Calculated properties

Formula	Symmetry	Theory	Result
LiInP₂O₇	P2₁, no. 4	r2SCAN meta-GGA	electron mass (along b) 0.52 m_e; electron mass (at 4° from [10−1]) 0.55 m_e; electron mass (at 24° from the normal to the bc plane) 0.60 m_e
LiSr2US5	Cmc21	r2SCAN meta-GGA	electron mass (along c) 8.9 m_e; electron mass (along a) 10 m_e
MnThI₆	P3̄1m, no. 162	r²SCAN+U+rVV10	electron mass (in the ab plane) 6.4 m_e; electron mass (along c) 2.0 m_e
BiAsS₃	Pnma, no. 62	r²SCAN+rVV10	electron mass (along a) 0.32 m_e; electron mass (along b) 0.37 m_e; electron mass (along c) 0.43 m_e
KLiSnS₂	C2/m, no. 12	r²SCAN+rVV10	electron mass (along b) 0.20 m_e; electron mass (at 3° from [10−1]) 0.48 m_e; electron mass (at 24° from the normal to the ab plane) 0.65 m_e
Ag₅Co₂F₁₂	C2/m, no. 12	r²SCAN+U	electron mass (along b) 33 m_e
TaP₄S₄Cl₅	P1̄, no. 2	r²SCAN+rVV10	electron mass (at 16° from a) 17 m_e; electron mass (at 20° from the normal to the ac plane) 28 m_e; electron mass (at 20° from c) 38 m_e
FrAmI3	Cmcm	r²SCAN+rVV10	electron mass (along a) 0.24 m_e; electron mass (along b) 0.81 m_e; electron mass (along c) 2.0 m_e
Fr₂PbI₂Cl₂	I4/mmm, no. 139	r²SCAN+rVV10	electron mass (in the ab plane) 0.29 m_e; electron mass (along c) 2.5 m_e
Ba₃Se₄I₂	C2/c, no. 15	r²SCAN+rVV10	electron mass (at 23° from [101]) 0.45 m_e; electron mass (along b) 1.1 m_e; electron mass (at 10° from [10−1]) 36 m_e
Na₂Te₂O₇	Imma, no. 74	r2SCAN meta-GGA	electron mass (along b) 0.40 m_e; electron mass (along a) 0.48 m_e; electron mass (along c) 0.50 m_e
BaAuScTe₃	Pnma, no. 62	r²SCAN+rVV10	electron mass (along b) 0.37 m_e; electron mass (along a) 1.2 m_e; electron mass (along c) 5.2 m_e